Crystal  Space group  Case  Functional  Density of states within about 0.4 eV of the Fermi level [states/eV per atom]
SnPt4S7Se3  P3m1  at 3 GPa  GFN1-xTB (tight binding)  0.196
Sc8Au6CdIn  C2/m  -  DFT (r2SCAN)  0.727